Relaxed structures from a DFT study of S substituting for Si at the (113) twin boundary in C54 TiSi2

They can include metastable forms and reference structures, such as a clean host or a free molecule. Learned potentials proposed many of the starting structures, and made any amorphous part.

A slab (96 Si and 48 Ti atoms), relaxed in r2SCAN with the first 20 atoms held:
144
Lattice="9.5151 0 0 3.6002 7.5218 0 0 0 40.75" pbc="T T F"
Si 5.832 3.123 18.405
Si 10.589 3.123 18.405
Si 4.633 6.003 18.535
Si 9.391 6.003 18.535
Ti 3.577 1.875 18.972
Ti 8.335 1.875 18.972
Si 1.158 0.936 19.682
Si 5.915 0.936 19.682
Ti 2.395 4.929 19.682
Ti 7.152 4.929 19.682
Si 4.847 6.037 20.796
Si 9.605 6.037 20.796
Si 2.337 2.722 20.983
Si 7.095 2.722 20.983
Si 7.171 7.128 21.169
Si 11.928 7.128 21.169
Ti 4.743 3.61 21.492
Ti 9.501 3.61 21.492
Ti 1.103 0.764 22.145
Ti 5.861 0.764 22.145
Si 3.585 1.407 6.511
Si 8.041 1.483 6.543
Si 6.002 4.76 6.717
Si 1.198 0.221 7.093
Si 5.901 0.321 7.113
Ti 3.67 3.794 7.309
Ti 8.39 3.844 7.346
Si 6.013 2.64 7.933
Ti 7.248 6.741 7.86
Ti 11.971 6.802 7.886
Si 10.767 2.633 7.967
Si 4.79 5.673 8.597
Si 9.644 5.701 8.569
Si 3.562 1.575 8.902
Si 8.373 1.577 8.926
Si 2.342 4.508 9.319
Si 7.171 4.495 9.43
Ti 1.207 0.477 9.652
Ti 5.963 0.489 9.688
Ti 4.816 3.347 10.202
Ti 9.567 3.369 10.205
Si 7.214 6.814 10.415
Si 11.981 6.816 10.417
Si 2.427 2.228 11.016
Si 7.193 2.235 11.03
Si 9.511 5.74 11.14
Si 4.766 5.722 11.153
Si 4.728 1.112 11.789
Si 9.497 1.106 11.776
Ti 2.399 4.582 11.929
Ti 7.165 4.583 11.969
Ti 10.741 7.492 12.55
Ti 5.982 7.486 12.552
Si 4.803 3.432 12.76
Si 9.558 3.431 12.761
Si 3.635 6.329 13.336
Si 8.401 6.334 13.34
Si 2.361 2.329 13.528
Si 7.12 2.328 13.536
Si 5.945 5.225 14.095
Si 10.706 5.22 14.082
Ti 4.766 1.171 14.316
Ti 9.525 1.17 14.311
Ti 3.589 4.08 14.918
Ti 8.348 4.081 14.919
Si 2.417 0.015 15.097
Si 7.173 0.011 15.095
Si 5.99 2.919 15.72
Si 10.748 2.917 15.714
Si 3.558 6.449 15.856
Si 8.316 6.449 15.859
Si 3.534 1.818 16.44
Si 8.293 1.815 16.438
Ti 5.986 5.265 16.63
Ti 10.745 5.264 16.626
Ti 1.187 0.714 17.243
Ti 5.944 0.714 17.244
Si 3.604 4.074 17.487
Si 8.362 4.074 17.486
Si 7.143 7.068 18.027
Si 11.899 7.066 18.029
Si 2.359 4.873 22.314
Si 7.117 4.873 22.314
Si 3.53 1.902 22.946
Si 8.288 1.901 22.946
Si 4.797 5.929 23.192
Si 9.556 5.928 23.193
Si 5.938 3.076 23.69
Si 10.695 3.077 23.69
Ti 7.149 7.059 23.85
Ti 11.906 7.058 23.851
Ti 3.537 4.168 24.488
Ti 8.295 4.166 24.487
Si 1.134 0.722 24.68
Si 5.892 0.722 24.682
Si 5.935 5.322 25.294
Si 10.693 5.323 25.3
Si 3.588 1.815 25.454
Si 8.347 1.813 25.456
Si 3.603 6.433 26.027
Si 8.362 6.433 26.024
Ti 5.944 2.956 26.237
Ti 10.7 2.955 26.238
Ti 2.354 0.062 26.824
Ti 7.112 0.062 26.826
Si 3.534 4.114 27.023
Si 8.296 4.114 27.023
Si 4.711 1.209 27.616
Si 9.468 1.207 27.62
Si 5.955 5.232 27.771
Si 10.718 5.232 27.783
Si 2.41 2.305 28.377
Si 7.165 2.306 28.381
Ti 3.583 6.376 28.573
Ti 8.339 6.38 28.565
Ti 4.755 3.463 29.154
Ti 9.52 3.46 29.157
Si 5.947 7.51 29.387
Si 10.701 7.509 29.39
Si 2.354 4.598 29.899
Si 7.101 4.608 29.874
Si 4.79 1.084 30.14
Si 9.542 1.081 30.149
Si 4.751 5.751 30.733
Si 9.514 5.753 30.714
Ti 2.436 2.235 30.941
Ti 7.175 2.249 30.948
Ti 7.083 6.919 31.621
Ti 11.84 6.911 31.627
Si 4.814 3.431 31.694
Si 9.597 3.425 31.702
Si 7.299 4.459 32.244
Si 1.039 0.512 32.331
Si 5.795 0.521 32.319
Si 2.482 4.453 32.299
Si 3.815 1.901 33.218
Si 8.581 1.859 33.214
Ti 9.499 5.613 33.226
Ti 4.745 5.647 33.253
Ti 6.183 2.791 33.726
Ti 1.378 2.817 33.855
Si 7.076 5.462 34.267
Si 11.898 5.65 34.297
Si 10.116 4.626 35.438

A slab (1 S, 95 Si and 48 Ti atoms), relaxed in r2SCAN with the first 20 atoms held:
144
Lattice="9.5151 0 0 3.6002 7.5218 0 0 0 40.75" pbc="T T F"
Si 5.832 3.123 18.405
Si 10.589 3.123 18.405
Si 4.633 6.003 18.535
Si 9.391 6.003 18.535
Ti 3.577 1.875 18.972
Ti 8.335 1.875 18.972
Si 1.158 0.936 19.682
Si 5.915 0.936 19.682
Ti 2.395 4.929 19.682
Ti 7.152 4.929 19.682
Si 4.847 6.037 20.796
Si 9.605 6.037 20.796
Si 2.337 2.722 20.983
Si 7.095 2.722 20.983
Si 7.171 7.128 21.169
Si 11.928 7.128 21.169
Ti 4.743 3.61 21.492
Ti 9.501 3.61 21.492
Ti 1.103 0.764 22.145
Ti 5.861 0.764 22.145
Si 5.861 4.897 6.516
Si 4.694 7.026 6.82
Si 7.273 1.422 6.871
Si 2.507 1.452 6.889
Si 9.496 6.905 6.878
Ti 3.64 3.84 7.282
Ti 8.233 3.919 7.301
Ti 7.18 6.698 7.865
Ti 11.919 6.735 7.907
Si 10.597 2.989 7.951
Si 5.904 2.875 8.07
Si 4.797 5.553 8.729
Si 9.594 5.552 8.749
Si 3.685 1.55 8.912
Si 8.452 1.581 8.88
Si 2.366 4.488 9.373
Ti 1.223 0.487 9.492
Ti 5.988 0.48 9.531
Si 7.116 4.483 9.458
Ti 9.539 3.395 10.24
Ti 4.77 3.382 10.258
Si 7.207 6.828 10.409
Si 11.961 6.843 10.408
Si 2.415 2.209 10.983
Si 7.185 2.216 10.994
Si 4.766 5.743 11.208
Si 9.516 5.759 11.194
Si 4.761 1.099 11.746
Si 9.525 1.096 11.733
Ti 2.408 4.582 11.951
Ti 7.166 4.588 11.984
Ti 5.999 7.489 12.556
Ti 10.76 7.495 12.557
Si 4.814 3.421 12.786
Si 9.572 3.421 12.775
Si 3.629 6.336 13.349
Si 8.392 6.341 13.356
Si 2.36 2.326 13.521
Si 7.117 2.325 13.528
Si 5.939 5.226 14.103
Si 10.704 5.224 14.092
Ti 4.767 1.169 14.303
Ti 9.525 1.169 14.296
Ti 3.586 4.08 14.919
Ti 8.346 4.082 14.916
Si 2.415 0.014 15.098
Si 7.173 0.014 15.097
Si 5.992 2.914 15.723
Si 10.75 2.912 15.717
Si 3.565 6.45 15.863
Si 8.32 6.45 15.866
Si 3.538 1.816 16.436
Si 8.298 1.815 16.434
Ti 5.988 5.264 16.635
Ti 10.746 5.263 16.629
Ti 1.189 0.714 17.245
Ti 5.947 0.714 17.246
Si 3.605 4.074 17.488
Si 8.363 4.074 17.486
Si 7.142 7.07 18.028
Si 11.9 7.068 18.027
Si 2.359 4.873 22.313
Si 7.116 4.873 22.314
Si 3.531 1.903 22.946
Si 8.288 1.902 22.947
Si 4.796 5.929 23.192
Si 9.555 5.929 23.193
Si 5.938 3.076 23.69
Si 10.695 3.077 23.69
Ti 7.149 7.059 23.85
Ti 11.906 7.059 23.851
Ti 3.536 4.168 24.486
Ti 8.295 4.166 24.487
Si 1.134 0.722 24.681
Si 5.893 0.722 24.682
Si 5.936 5.321 25.292
Si 10.693 5.322 25.297
Si 3.589 1.815 25.454
Si 8.347 1.813 25.456
Si 3.601 6.434 26.025
Si 8.36 6.434 26.025
Ti 5.945 2.955 26.238
Ti 10.7 2.955 26.237
Ti 2.353 0.064 26.824
Ti 7.111 0.063 26.829
Si 3.534 4.115 27.02
Si 8.297 4.113 27.024
Si 4.709 1.211 27.619
Si 9.467 1.21 27.622
Si 5.953 5.234 27.766
Si 10.715 5.231 27.777
Si 2.409 2.308 28.38
Si 7.166 2.307 28.385
Ti 3.582 6.378 28.57
Ti 8.342 6.382 28.567
Ti 4.757 3.463 29.148
Ti 9.52 3.462 29.16
Si 5.949 7.514 29.383
Si 10.7 7.507 29.395
Si 2.346 4.6 29.887
Si 7.098 4.605 29.864
Si 4.796 1.08 30.145
Si 9.549 1.08 30.151
Si 4.764 5.748 30.713
Si 9.508 5.749 30.727
Ti 2.433 2.239 30.95
Ti 7.175 2.247 30.956
Ti 7.074 6.925 31.615
Ti 11.821 6.913 31.632
Si 4.845 3.431 31.675
Si 9.595 3.424 31.699
Si 7.321 4.476 32.226
Si 1.03 0.5 32.338
Si 2.547 4.444 32.267
Si 5.757 0.523 32.353
Si 8.599 1.826 33.207
Ti 4.791 5.634 33.229
Si 3.833 1.991 33.273
Ti 9.51 5.613 33.262
Ti 6.228 2.8 33.706
Ti 1.389 2.847 33.781
Si 7.069 5.536 34.225
Si 11.981 5.733 34.212
S 10.442 4.66 35.338

A slab (96 Si and 48 Ti atoms), relaxed in r2SCAN with the first 20 atoms held:
144
Lattice="9.5151 0 0 3.6002 7.5218 0 0 0 40.75" pbc="T T F"
Si 5.832 3.123 18.405
Si 10.589 3.123 18.405
Si 4.633 6.003 18.535
Si 9.391 6.003 18.535
Ti 3.577 1.875 18.972
Ti 8.335 1.875 18.972
Si 1.158 0.936 19.682
Si 5.915 0.936 19.682
Ti 2.395 4.929 19.682
Ti 7.152 4.929 19.682
Si 4.847 6.037 20.796
Si 9.605 6.037 20.796
Si 2.337 2.722 20.983
Si 7.095 2.722 20.983
Si 7.171 7.128 21.169
Si 11.928 7.128 21.169
Ti 4.743 3.61 21.492
Ti 9.501 3.61 21.492
Ti 1.103 0.764 22.145
Ti 5.861 0.764 22.145
Si 5.858 4.897 6.515
Si 4.69 7.024 6.818
Si 7.269 1.422 6.871
Si 2.502 1.452 6.889
Si 9.493 6.905 6.877
Ti 3.636 3.84 7.281
Ti 8.229 3.92 7.3
Si 10.593 2.989 7.95
Ti 7.176 6.698 7.864
Ti 11.916 6.735 7.906
Si 5.9 2.876 8.069
Si 4.794 5.553 8.729
Si 9.59 5.552 8.748
Si 3.681 1.551 8.911
Si 8.448 1.581 8.879
Si 2.362 4.488 9.371
Ti 1.219 0.488 9.491
Ti 5.984 0.481 9.53
Si 7.113 4.483 9.457
Ti 9.536 3.395 10.239
Ti 4.767 3.382 10.257
Si 7.204 6.828 10.409
Si 11.958 6.843 10.408
Si 2.412 2.209 10.982
Si 7.182 2.216 10.993
Si 4.763 5.743 11.208
Si 9.513 5.76 11.193
Si 4.758 1.099 11.745
Si 9.522 1.096 11.732
Ti 2.405 4.582 11.95
Ti 7.164 4.588 11.983
Ti 5.996 7.49 12.556
Ti 10.758 7.496 12.556
Si 4.812 3.421 12.785
Si 9.57 3.421 12.774
Si 3.627 6.336 13.349
Si 8.39 6.341 13.355
Si 2.358 2.326 13.52
Si 7.115 2.326 13.527
Si 5.936 5.226 14.103
Si 10.702 5.224 14.091
Ti 4.766 1.17 14.302
Ti 9.523 1.169 14.295
Ti 3.584 4.08 14.918
Ti 8.344 4.082 14.916
Si 2.414 0.014 15.097
Si 7.172 0.014 15.097
Si 5.99 2.914 15.723
Si 10.749 2.912 15.717
Si 3.563 6.45 15.863
Si 8.319 6.45 15.865
Si 3.537 1.816 16.436
Si 8.297 1.815 16.433
Ti 5.987 5.264 16.634
Ti 10.745 5.263 16.629
Ti 1.188 0.714 17.245
Ti 5.946 0.715 17.245
Si 3.605 4.074 17.487
Si 8.362 4.074 17.486
Si 7.142 7.07 18.028
Si 11.9 7.069 18.027
Si 2.359 4.873 22.313
Si 7.117 4.873 22.313
Si 3.531 1.902 22.946
Si 8.289 1.901 22.946
Si 4.798 5.929 23.192
Si 9.557 5.928 23.193
Si 5.937 3.076 23.69
Si 10.695 3.077 23.69
Ti 7.149 7.059 23.849
Ti 11.906 7.058 23.851
Ti 3.537 4.168 24.487
Ti 8.295 4.166 24.487
Si 1.135 0.721 24.68
Si 5.893 0.722 24.681
Si 5.936 5.322 25.294
Si 10.694 5.322 25.299
Si 3.589 1.814 25.454
Si 8.347 1.812 25.455
Si 3.603 6.433 26.026
Si 8.362 6.433 26.024
Ti 5.945 2.955 26.237
Ti 10.701 2.954 26.238
Ti 2.354 0.062 26.824
Ti 7.113 0.061 26.826
Si 3.535 4.113 27.022
Si 8.297 4.113 27.023
Si 4.712 1.208 27.616
Si 9.469 1.207 27.619
Si 5.956 5.231 27.771
Si 10.719 5.232 27.783
Si 2.411 2.304 28.377
Si 7.166 2.305 28.381
Ti 3.584 6.375 28.572
Ti 8.34 6.379 28.565
Ti 4.756 3.462 29.154
Ti 9.521 3.459 29.157
Si 5.948 7.509 29.386
Si 10.702 7.508 29.389
Si 2.354 4.597 29.899
Si 7.101 4.607 29.873
Si 4.792 1.083 30.14
Si 9.543 1.08 30.148
Si 4.752 5.75 30.732
Si 9.514 5.752 30.713
Ti 2.437 2.234 30.941
Ti 7.176 2.248 30.948
Ti 7.084 6.918 31.621
Ti 11.841 6.91 31.626
Si 4.816 3.43 31.694
Si 9.598 3.423 31.701
Si 7.3 4.457 32.243
Si 1.039 0.511 32.329
Si 5.796 0.52 32.319
Si 2.483 4.451 32.3
Si 3.816 1.9 33.217
Si 8.582 1.859 33.214
Ti 9.499 5.611 33.225
Ti 4.746 5.647 33.252
Ti 6.183 2.792 33.726
Ti 1.379 2.814 33.854
Si 7.077 5.466 34.264
Si 11.9 5.645 34.298
Si 10.117 4.623 35.437
